r2SCAN+D3 run on a-Ge22S78 (remark: a learned potential made the glass) finished: formation energy per atom = -0.171 eV atom⁻¹
r2SCAN run on amorphous 88.2SiO2–9.2TiO2–2.6Sc2O3 (mol%) (remark: a learned potential made the glass) finished: formation energy per atom = -2.975 eV atom⁻¹